Q: What does r²SCAN+rVV10 give for the band of the torsion of OH bonded to Hf (one mode per cell) at the reacting site before the step Hf-O-H* + Hf(NMe2)4 → Hf-O-Hf(NMe2)3* + HNMe2 (earlier: HfCl4 binds at O-H and loses Cl as HCl, then H2O replaces the grafted group's Cl with OH, releasing HCl (three times)) on α-cristobalite SiO2(101) with 4.9 single silanols per nm² (1.6 nm² cell) (remark: less sure, as it couples to atoms that were held)?
A: The fraction of the band's vibrational character from the assigned motion is 76 %.

Task: estimate the r²SCAN+rVV10 result for the band of the bend of NH bonded to two Si (mixed with the antisymmetric Si-N stretch of NH bonded to two Si; the lower in wavenumber of 2 such; one mode per cell) at the reacting site after the step Ru(dmbd)(CO)3 → Ru(dmbd)(CO)2* + CO (dmbd = 2,3-dimethylbutadiene) on β-Si3N4(0001) covered with NH2 (6.0 nm⁻²) and NH (6.0 nm⁻²) (1.5 nm² per periodic cell) (remark: the product may have lower forms).
Answer: fraction of the band's vibrational character from the assigned motion 71 %

Task: estimate the r²SCAN+rVV10 result for the band of the Hf-Cl stretch of Cl bonded to Hf (one mode per cell) at the reacting site after the step O-H* + O-HfCl3* → (O)2HfCl2* + HCl (earlier: HfCl4 binds at O-H and loses Cl as HCl) on hydroxylated α-Al2O3(0001) with a bridging OH density of 15.3 nm⁻² (1.4 nm² per periodic cell) (remark: the product may have lower forms; less sure, as it couples to atoms that were held).
Answer: fraction of the band's vibrational character from the assigned motion 69 %

Task: estimate the r²SCAN+rVV10 result for the band of the skeletal bend at N bonded to two C and two Ru (mixed with the symmetric Ru-N stretch of N bonded to two C and two Ru; the higher in wavenumber of 2 such; one mode per cell) at the reacting site after the step Hf(NMe2)4 → Hf(NMe2)3* + NMe2* on (2×2)-O/Ru(0001), 0.25 ML in hcp hollow sites (1.0 nm² per periodic cell) (remark: the product may have lower forms).
Answer: fraction of the band's vibrational character from the assigned motion 49 %

Task: estimate the r²SCAN+rVV10 result for the band of the bend of OH bonded to Ga and In (mixed with the bend of OH bonded to two Zn; the 3rd highest in wavenumber of 4 such; one mode per cell) at the reacting site after the step O-H* + O-WF5* → (O)2WF4* + HF (earlier: WF6 binds at O-H and loses F as HF) on a-InGaZnO4 terminated by OH at an areal density of 6.9 nm⁻² (1.2 nm² per periodic cell) (remark: one small patch, and a learned potential made the glass; the product may have lower forms).
Answer: fraction of the band's vibrational character from the assigned motion 69 %

Task: estimate the r²SCAN+rVV10 result for the band of the bend of OH bonded to three Mo (mixed with the Mo-O stretch of OH bonded to three Mo; the lower in wavenumber of 2 such; one mode per cell) at the reacting site after the step H2O → OH* + H* (H2O dissociates at a bond to H) on O/Mo(110) (2×1), 0.5 ML in threefold hollow sites (1.1 nm² per periodic cell) (remark: the product may have lower forms).
Answer: fraction of the band's vibrational character from the assigned motion 74 %

Q: What does r²SCAN+rVV10 give for the band of the bend of CH bonded to two C and Pt (mixed with the bend of CH bonded to two C and Ir; the 3rd highest in wavenumber of 4 such; 2 modes per cell) at the reacting site after the step Pt(MeCp)Me3 → Pt(MeCp)Me2* + Me* on bare Ir(111) surface (1.0 nm² per periodic cell) (remark: other bonds also changed, which the equation doesn't show; the product may have lower forms)?
A: The fraction of the band's vibrational character from the assigned motion is 36 %.

Task: estimate the r²SCAN+rVV10 result for the band of the bend of OH bonded to two Hf (mixed with the antisymmetric Hf-O stretch of O bonded to two Hf; the 4th highest in wavenumber of 6 such; 5 modes per cell) at the reacting site before the step O-H* + O-HfCl3* → (O)2HfCl2* + HCl (earlier: HfCl4 binds at O-H and loses Cl as HCl) on a-HfO2 terminated by OH at an areal density of 6.7 nm⁻² (1.2 nm² per periodic cell) (remark: one small patch, and a learned potential made the glass).
Answer: fraction of the band's vibrational character from the assigned motion 74 %